Simulation summary

At the r2SCAN+D4 level, the (110) surface of BeCN2 [I-42d] (5.4 Å film) shows an electron affinity of 1.44 eV.
According to PET-OMat-S (machine-learned potential), Zn$_4$MnZr [F$\bar{4}$3m, #216] has a longitudinal speed of sound in a polycrystal of 4.426 km/s, a transverse speed of sound in a polycrystal of 2.536 km/s and an elastic Debye temperature of 338.0 K.
At the r2SCAN+SOC level, the (100) facet of Mo$_2$Nb$_6$Hf [C2/m, #12] (film thickness 9.8 Å) shows a work function of 3.81 eV.
According to vdW-DF2, the (101) surface of Sc5Pd4Au [P4/mmm] (12.8 Å film) has a work function of 4.12 eV.
At the r2SCAN+D3(BJ) level, the (100) facet of Sn$_2$ZnPdSr [P4/nmm, #129] (film thickness 6.8 Å) shows a calculated band gap of 0.00 eV.
At the HSE level, the (100) facet of Zn$_2$Hg$_2$CdSe$_5$ [Imm2, #44] (film thickness 8.3 Å) shows a mean distance to the nearest neighbour of 2.509 Å, a distance between the film's outermost nuclei of 7.079 Å and a shortest distance between two atoms of 2.422 Å.
At the r²SCAN level, H$_{\mathrm{i}}^{0}$ in RhYGe [Pnma, #62] (cell size N$_{atoms}$ = 24) shows a largest shift of a host atom of 0.102 Å.
According to r2SCAN+D3(BJ), a sheet of HfSn2S4Se2 [C2/m] (1 layer) has a cleavage energy of 0.30 J/m2.
At the HISS level, the (010) facet of Al$_2$InAsSb$_2$ [Imm2, #44] (film thickness 6.5 Å) shows an electron affinity of 4.81 eV.
According to r2SCAN+D3(BJ), Mo$_3$W$_2$S$_6$Se$_4$ [Cm, #8] has a lattice constant a of 15.78 Å, a lattice constant b of 3.223 Å and a lattice constant c of 11.20 Å.
At the r²SCAN level, the (110) facet of Co$_4$FeMn$_5$ [P4/mmm, #123] (film thickness 5.9 Å) shows a net magnetic moment of 2.83 μB/atom.
According to BEEF-vdW, a 2D form of ordered WS$_{1.5}$Te$_{0.5}$ [C2/m, #12] (3L) (remark: doubtful) has an ionization energy of 5.54 eV.
At the mTASK level, v$_{\mathrm{O}}^{0}$ (site 4 of 5) in OsBa$_2$HO$_6$ [Cm, #8] (cell size N$_{atoms}$ = 30) (remark: not the ground state) shows a net spin moment of the cell of 4.999 μB and a largest spin moment on one atom of 1.958 μB.
According to GGA-PBEsol, In$_2$Ag$_2$SO$_3$ [Pm, #6] has a volume of 15.6 Å³/atom.
At the GGA-PBEsol level, Ga$_{\mathrm{Ge}}$ in HfGeS [P4/nmm, #129] (sublattice concentration 1/8) shows a density of states within about 0.4 eV of the Fermi level of 0.168 states/eV per atom.
At the GGA-PBEsol level, Pd$_2$Ca$_2$TeSeO$_{12}$ [C2, #5] shows a volume of 12.5 Å³/atom.
According to GGA-PBEsol, IrNaRb$_2$Cl$_6$ [P$\bar{3}$m1, #164] (remark: without LO-TO splitting) has a highest zone-center phonon frequency of 320 cm-1.
At the HSE level, the (100) facet of HfS [I4$_1$md, #109] (film thickness 11.8 Å) shows an electron affinity of 3.96 eV.
At the HSEsol level, the (101) surface of Pd4AuCu [P4/mmm] (10.7 Å film) shows a work function of 5.01 eV.
At the r2SCAN-L level, Cu$_3$Pt [Pm$\bar{3}$m, #221] shows a density of states within about 0.4 eV of the Fermi level of 0.486 states/eV per atom.
According to HSE, the (10-11) surface of IrRh4 [R-3m] (6.9 Å film) has a work function of 4.75 eV.
At the GGA-PBEsol level, v$_{\mathrm{Sc}}^{0}$ (12-fold site) in Sc$_8$Te [P$\bar{6}$2m, #189] (in the scandium-rich limit, using a cell of 27 atoms) shows a formation energy of 1.94 eV.
According to GGA-PBEsol, Mn$_3$NbTi$_2$ [P4/mmm, #123] has a volume of 13.1 Å³/atom.
According to r²SCAN, the (100) facet of TaTi$_2$Ge$_2$ [P4/mbm, #127] (film thickness 6.8 Å) has a surface energy of 2.48 J/m2.
According to EV93, Cd substituting for Al in LaYAl2 [P4/mmm] (1 in 16) has a density of states within about 0.4 eV of the Fermi level of 0.529 states/eV per atom.
At the r²SCAN level, the (100) facet of RuO$_2$ [C2/m, #12] (film thickness 13.8 Å) shows a work function of 5.79 eV. In the lab, RuO2 (P42/mnm) shows a work function of 4.9 eV.
According to HSE, the (11$\bar{2}$0) facet of GaCuPdLa [R3m, #160] (film thickness 6.5 Å) has a work function of 3.42 eV.
At the r2SCAN-L level, a neutral As vacancy (site 1 of 2) in In8N3As5 [I-4m2] (32-atom cell) shows a density of states within about 0.4 eV of the Fermi level of 0.177 states/eV per atom.
According to r²SCAN, Li substituting for Cu (site 3 of 8) in PdCu19 [P4/mmm] (5.26% Li) has a density of states within about 0.4 eV of the Fermi level of 0.299 states/eV per atom.
At the vdW-DF3-opt1 level, Ti substituting for Sn in Cu2ZnSnS4 [I-42m] (1 in 5) shows a substitution energy of -2.35 eV.
According to GGA-PBEsol, I$_{\mathrm{Te}}$ in ordered PbS$_{0.75}$Te$_{0.25}$ [Amm2, #38] (sublattice concentration 1/4) has a lattice constant a of 4.253 Å, a lattice constant b of 12.13 Å, a lattice constant c of 8.642 Å, a mean distance from the doped site to its 6 nearest neighbours of 3.240 Å and a change in volume per atom of 0.620 %.
According to r²SCAN, the (11$\bar{2}$0) facet of face-centered cubic Au (film thickness 10.3 Å) has a surface energy of 1.10 J/m2. Experiment gives Au (fcc, Fm-3m) a mean surface energy of 1.4 J/m².